DFT results

[PET-OMAD-S (machine-learned potential)] Ta2PtPd4 (space group #12): formation energy = -0.6 eV per atom
[HSE06] ZrNi5As (space group #123), Ga(As) defect, 1 in every 4 substituted: substitution energy = 0.1 eV
[HSE12s] MoAl12 (space group #204) (remark: doubtful): density of states within about 0.4 eV of the Fermi level = 0.258 states/eV per atom
[PBEsol] Sc5Si3 (space group #193), W(Sc) defect (15-fold site), 1 in every 30 substituted: density of states within about 0.4 eV of the Fermi level = 0.682 states/eV per atom
[MS-PBEl] TlSnCl3 (space group R-3), neutral Tl vacancy, 30-atom cell, from the pure elements (remark: doubtful: it includes the strain energy of another functional's geometry): formation energy = 1.7 eV
[PBEsol+DMFT] Cr3Se8 (space group R-3): largest lasting moment of a d shell in the paramagnet = 3.034 μB, largest instantaneous moment of a d shell = 3.302 μB
[r2SCAN+D3(BJ)+SOC] ScSb3S6 (space group P21/m), P substituting for S (site 4 of 6), 1 in 24 (remark: doubtful: it includes the strain energy of another functional's geometry): substitution energy = 2.2 eV
[PBEsol] SrLaGe4 (space group #119): density of states within about 0.4 eV of the Fermi level = 0.394 states/eV per atom
[TM] La3Ir4P4 (space group #71), La(i)[0] defect, 33-atom cell, chemical potentials of the pure elements (remark: doubtful: it includes the strain energy of another functional's geometry): formation energy = 3.9 eV
[HSE12] Zr5In3, (110) film, ~8 Å thick ({101} of the parent tetragonal lattice): work function = 4.2 eV
[r2SCAN-L] Hf4Ta4Te3Se (space group #107): density of states within about 0.4 eV of the Fermi level = 0.589 states/eV per atom
[MS0] Ca2Pb2TeS3 (space group I4/mmm): hole mass (harmonic mean over directions) = 0.145 m_e, energy of mixing from CaPbTe2 and CaPbS2 in the P4/mmm structure = 76.38 meV/atom